{"formula": "Si", "case": "C-Pt pair (C(i)–Pt(Si)), charge +1, spin 1/2, about Cs symmetry, nucleus: Si with 4 Si at 2.34 to 2.36 Å, 3.19 Å from the atom with the most spin, mean of 2 alike", "xc": "hybrid DFT (HSE06)", "remark": "the isotropic part lacks core polarization", "isotropic ²⁹Si hyperfine coupling a [MHz]": -36.3, "axial ²⁹Si hyperfine coupling b (A∥ = a + 2b) [MHz]": -4.43}
{"formula": "4H-SiC", "sg": "P63mc, #186", "case": "Ti interstitial, 4H polytype, charge +3, spin 1/2, about Cs symmetry, nucleus: Si with 4 C at 1.77 to 2.04 Å and 1 Ti at 2.31 Å, 2.31 Å from the atom with the most spin, mean of 2 alike", "xc": "hybrid DFT (HSE06)", "remark": "the isotropic part lacks core polarization", "isotropic ²⁹Si hyperfine coupling a [MHz]": 9.96, "axial ²⁹Si hyperfine coupling b (A∥ = a + 2b) [MHz]": -1.22}
{"formula": "beta-Si3N4", "case": "Cr substitutional on Si, charge +1, spin 1/2, about Cs symmetry, nucleus: Si with 4 N at 1.72 to 1.76 Å, 3.04 Å from the atom with the most spin, mean of 3 alike", "xc": "DD-PBE0 on HSE06 geometries", "remark": "the isotropic part lacks core polarization", "isotropic ²⁹Si hyperfine coupling a [MHz]": -21.1, "axial ²⁹Si hyperfine coupling b (A∥ = a + 2b) [MHz]": -1.71}